Computed values

[r²SCAN+rVV10] Ir(111)-supported Nb5 cluster, most stable three-dimensional or standing geometry (remark: the program warned about an electronic state): smallest Nb-Nb separation within the cluster = 2.62 Å, shortest bond length to surface Ir = 2.52 Å, overall charge state of the cluster from Bader charge analysis = 3.32 e, Σm_Hirshfeld over the cluster atoms (spin only) = 0.0 Bohr magnetons, cluster–support adhesion energy, E_adh (gas-phase cluster fixed in the adsorbed geometry as reference, positive for binding) = 19.18 eV
[transition-state theory on rev-vdW-DF2//r²SCAN+rVV10] F-terminated wurtzite ZnO(101̄0) with 11.9 F/nm², ligand transfer F* + SiH4 → H* + SiH3F, which hands H to a top Zn atom (originally bonded to 4 F and 1 O), lateral cell area of 1.34 nm² (remark: r2SCAN+rVV10 missed its lab check on barriers; the surface is metastable, as it has a lower form): log10 of the rate of passing over the activation barrier in s⁻¹ per available site, gas reactant at 1 Torr, 150 °C = -3.5, log10 of the rate of passing over the activation barrier in s⁻¹ per available site, gas reactant at 1 Torr, 250 °C = -2.3, log10 of the rate of passing over the activation barrier in s⁻¹ per available site, gas reactant at 1 Torr, 350 °C = -1.5, log10(k/s⁻¹) from the adsorbed state at 150 °C = 3.9, log10(k/s⁻¹) from the adsorbed state at 250 °C = 5.4, log10(k/s⁻¹) from the adsorbed state at 350 °C = 6.4